B substituting for Si at the metastable form of the coincidence interface of C54 TiSi2(001) with N-terminated TiN(111), one solute atom per 1.38 nm², matched at 7:19 surface cells, rotated by 4.2°, TiN strained by -3.1% and -3.6%, with a the shortest axis and c the longest
functional: RPBE
remark: not checked against measurements; an idealized interface, with no sites tried inside the TiN; the clean interface may be only metastable; the solute relaxes over 1 Å off that site
energy change on moving the solute from a substitutional site in bulk TiSi2 to the most stable segregation site: -1.49 eV

C54 TiSi2(001)/3C-SiC(111) (Si-terminated) coincidence interface with Co at a substitutional Ti site, on Ti site 1.2 Å from the interface plane, solute coverage 1 atom/0.59 nm², coincidence of 3:7 surface cells, twist angle 10.7°, in-plane strain in SiC of 1.6% and 1%, axes ordered a < b < c
functional: r2SCAN
remark: not checked against measurements; an idealized interface, with no sites tried inside the SiC
E_seg relative to a substitutional site in bulk TiSi2 (negative if bound): -1.56 eV

Ni in place of Ti at the coincidence-lattice heterointerface of C54 TiSi2(001) and a graphene bilayer, one solute atom every 0.59 nm², surface cells coinciding 1:4, rotation angle 0.1°, graphene strained -2.8%/-3.4%, a-shortest, c-longest axis setting
functional: rev-vdW-DF2
remark: not checked against measurements; an idealized interface, with no sites tried inside the graphene
energy change on moving the solute from a substitutional site in bulk TiSi2 to the most stable segregation site: -1.33 eV

Mn_Ti at the coincidence-site interface between C54 TiSi2(001) and WC-structure TaN(0001) terminated by Ta, one solute atom in 1.38 nm², cells matched 7:19 at the surfaces, in-plane twist 4.2°, TaN strains -1.2% and -1.8%, abc setting ordered shortest to longest
functional: RPBE
remark: not checked against measurements; an idealized interface, with no sites tried inside the TaN
energy change on moving the solute from a substitutional site in bulk TiSi2 to the most stable segregation site: -0.67 eV